Computed values

Co3H2 in No. 163
functional: r2SCAN
volume: 7.2 Å³ per atom

CoGa6O in No. 3
functional: r2SCAN
net moment: 0.00 μB per atom

Sr3ZrSe5 in No. 14
functional: r2SCAN
volume: 31.9 Å³ per atom

ZrTiVMn3 in R3m
functional: r2SCAN
energy of formation: -0.17 eV per atom